DFT results

Q: What does DFT-HSE06 give for FrLuS2 (P63/mmc)?
A: The theoretical energy gap is 3.01 eV.

Q: What does DFT-HSE06 give for Ge2Si3 (P63/mmc)?
A: The theoretical energy gap is 0.00 eV.

Q: What does DFT (LDA) give for CrMo2Os6Si3 (Immm) (at the lattice parameters of CrMo2Fe6Si3)?
A: The theoretical energy gap is 0.00 eV.

Q: What does DFT-HSE06 give for CsZnI3 (Cmc21) (at 3 GPa)?
A: The theoretical energy gap is 3.90 eV.

Task: estimate the GW (G0W0 from r2SCAN) result for Cd5ZnSe6 (P3m1).
Answer: theoretical energy gap 1.51 eV

Q: What does r2SCAN+SOC give for La2PtSe (R-3m)?
A: The theoretical energy gap is 0.00 eV.

Q: What does DFT-HSE06 give for PdNi3Si4 (Amm2) (-1% (100) biaxial strain)?
A: The theoretical energy gap is 0.00 eV.

Q: What does DFT-HSE06 give for HfScCu (I4mm)?
A: The theoretical energy gap is 0.00 eV.

Q: What does DFT-HSE06 give for Zr4RuCu (Cmmm)?
A: The theoretical energy gap is 0.00 eV.

Task: estimate the DFT-HSE06 result for ZrO2 (P42/nmc).
Answer: theoretical energy gap 5.73 eV
Experiment gives it a band gap of 5.8 eV (tetragonal).

Q: What does DFT-HSE06 give for Hf4Al3 (P6/mmm)?
A: The theoretical energy gap is 0.00 eV.

Task: estimate the DFT-HSE06 result for Cu3S (Cmcm) (remark: doubtful: it relaxed to a cell whose proportions differ from the given one's by over 8%).
Answer: theoretical energy gap 0.00 eV